DFT results

At the DFT (r2SCAN) level, the (100) facet of BaAuAl2Ge (#107) (thickness t = 8.9 Å) (remark: doubtful) shows a density of states within about 0.2 eV of the Fermi energy of 0.488 states/eV per atom.
According to DFT (r2SCAN), the (100) facet of YFePdSi2 (#119) (thickness t = 5.9 Å) (remark: doubtful) has a density of states within about 0.2 eV of the Fermi energy of 0.693 states/eV per atom.
According to r²SCAN+SOC, the (11-20) facet of Pt4Cu3Al3 (#156) (thickness t = 4.2 Å) (remark: doubtful) has a density of states within about 0.2 eV of the Fermi energy of 0.402 states/eV per atom.
According to DFT-PBEsol, the (11-20) surface of HfZr2NbN4 (R-3m) (8.0 Å film) has a density of states within about 0.2 eV of the Fermi energy of 0.551 states/eV per atom.
At the hybrid DFT (HSE06) level, the (100) facet of Mg6AgAl (#139) (thickness t = 6.7 Å) shows a density of states within about 0.2 eV of the Fermi energy of 0.362 states/eV per atom.
According to DFT-PBEsol, the (001) facet of Sc5ZrRu6 (#71) (thickness t = 20.2 Å) has a density of states within about 0.2 eV of the Fermi energy of 0.800 states/eV per atom.
According to optB88-vdW, the (100) facet of Ag2In3 (#12) (thickness t = 9.0 Å) has a density of states within about 0.2 eV of the Fermi energy of 0.481 states/eV per atom.
At the EV93 level, the (100) facet of BaScSn (#129) (thickness t = 5.0 Å) shows a density of states within about 0.2 eV of the Fermi energy of 1.779 states/eV per atom.
At the LDA (VWN) level, the (110) facet of RuRh2Pd (#123) (thickness t = 7.6 Å) shows a density of states within about 0.2 eV of the Fermi energy of 1.331 states/eV per atom.
At the DFT (r2SCAN) level, a (10-10)-oriented film of iron diboride (approximately 10 Å thick, with Ru on the outermost Fe sites) shows a density of states within about 0.2 eV of the Fermi energy of 0.321 states/eV per atom.
According to DFT (r2SCAN), the (001) surface of Ti4Ir3 (P-1) (11.7 Å film) has a density of states within about 0.2 eV of the Fermi energy of 0.820 states/eV per atom.
At the DFT-PBEsol level, the (100) facet of GeSiCSn (#25) (thickness t = 9.0 Å) shows a density of states within about 0.2 eV of the Fermi energy of 0.195 states/eV per atom.